First-principles data

## La2Rh5B4 (space group Fmmm)
r²SCAN results
bulk modulus: 186 GPa

## K3LiTi4O10 (space group Cmcm)
r2SCAN+rVV10 results
bulk modulus: 92 GPa